Calculated properties

Task: estimate the r2SCAN+rVV10 result for a C atom (in CH3; bonded to 3 H, and to 3 Mo of the surface) of the adsorbed product of the step Pt(MeCp)Me3 → Pt(MeCp)Me2* + Me* on bare Mo(110) slab (surface concentration Γ = 0.89 nm⁻²) (remark: the product may have lower forms).
Answer: shortest bond length C-H 1.10 Å, longest bond length C-H 1.13 Å, shortest bond length C-Mo (to the surface) 2.34 Å, longest bond length C-Mo (to the surface) 2.39 Å and height above the adsorbate-free surface's top heavy atom 1.8 Å